DFT results

Calculations on Ti$_{36}$Al$_{20}$N$_{21}$ in P3m1 with DFT (r2SCAN) yield a ratio of the middle to the lowest plasma frequency of 12.7.